{"compound": "MoReSe₄", "space_group": "P6̄m2, hexagonal", "system": "at a pressure of 1.5 GPa", "method": "DFT (PBE)", "density of states within about 0.2 eV of the Fermi level [states/eV per atom]": 0.564}
{"compound": "CrMoCN", "space_group": "P-6m2", "system": "at 8 GPa", "method": "DFT (PBE)", "density of states within about 0.2 eV of the Fermi level [states/eV per atom]": 0.360}
{"compound": "Cu2S", "space_group": "F-43m", "system": "on the lattice of Cu2Se", "method": "DFT (PBE)", "remark": "doubtful", "density of states within about 0.2 eV of the Fermi level [states/eV per atom]": 0.104}
{"compound": "hcp Zn", "system": "+1% axial strain in the [0001] direction", "method": "DFT (PBEsol)", "density of states within about 0.2 eV of the Fermi level [states/eV per atom]": 0.184, "mean Fermi velocity [10⁵ m/s]": 14.60, "uniaxial stress, positive in tension [GPa]": 1.569}
{"compound": "MnWF6", "space_group": "R-3", "method": "PW91", "density of states within about 0.2 eV of the Fermi level [states/eV per atom]": 0.822, "spin polarisation near the Fermi level [%]": -100, "largest spin moment on one atom [μB]": 4.477}
{"compound": "NiAgSi₄", "space_group": "P4/mmm, tetragonal", "system": "at a pressure of 6 GPa", "method": "revTPSS", "remark": "doubtful", "density of states within about 0.2 eV of the Fermi level [states/eV per atom]": 0.378}
{"compound": "LaIrPb3", "space_group": "I4mm", "method": "r2SCAN meta-GGA", "density of states within about 0.2 eV of the Fermi level [states/eV per atom]": 0.343}
{"compound": "WSe₃", "space_group": "Pm3̄m, cubic", "method": "DFT (PBE)", "density of states within about 0.2 eV of the Fermi level [states/eV per atom]": 0.716, "shear modulus (Hill average) [GPa]": 30.16, "Young's modulus (Hill average) [GPa]": 80.05, "elastic constant C11 [GPa]": 170.3, "elastic constant C12 [GPa]": 30.48, "elastic constant C44 [GPa]": 15.80}
{"compound": "Cu2NCl", "space_group": "P3m1", "method": "DFT (PBE)", "density of states within about 0.2 eV of the Fermi level [states/eV per atom]": 0.943, "mean Fermi velocity [10⁵ m/s]": 2.180, "spin polarisation near the Fermi level [%]": -23.87, "largest spin moment on one atom [μB]": 0.160}
{"compound": "Ge₂SiC", "space_group": "Cm, monoclinic", "method": "WC", "density of states within about 0.2 eV of the Fermi level [states/eV per atom]": 0.166}
{"compound": "Sr₂TiMnO₆", "space_group": "P4/mmm, tetragonal", "system": "[110]–[001] shear strain: +4.5%", "method": "DFT-LDA", "remark": "not the ground state; doubtful", "density of states within about 0.2 eV of the Fermi level [states/eV per atom]": 0.115, "spin polarisation near the Fermi level [%]": 87.50}
{"compound": "ZrMoP₂", "space_group": "Imm2, orthorhombic", "system": "+0.5% axial strain in the [001] direction", "method": "optB88-vdW", "density of states within about 0.2 eV of the Fermi level [states/eV per atom]": 0.318, "energy relative to the unstrained cell [meV/atom]": 0.287, "uniaxial stress, positive in tension [GPa]": 0.875}
{"compound": "Cu₃Se₂", "space_group": "P4mm, tetragonal", "system": "fixed Cu₃Te₂ cell", "method": "DFT-LDA", "density of states within about 0.2 eV of the Fermi level [states/eV per atom]": 0.634}
{"compound": "ordered Hf₀.₄Zr₀.₄Ti₀.₂N", "space_group": "Immm, orthorhombic", "system": "(010) plane strained biaxially by -3%", "method": "r2SCAN meta-GGA", "density of states within about 0.2 eV of the Fermi level [states/eV per atom]": 0.309, "energy relative to the unstrained cell [meV/atom]": 45.50, "mean in-plane stress, positive in tension [GPa]": -22.93}
{"compound": "ZrSnTe₄", "space_group": "P4̄m2, tetragonal", "method": "DFT (PBEsol)", "density of states within about 0.2 eV of the Fermi level [states/eV per atom]": 0.566}
{"compound": "NaAg₂", "space_group": "Fd3̄m, cubic", "method": "r2SCAN meta-GGA", "density of states within about 0.2 eV of the Fermi level [states/eV per atom]": 0.274}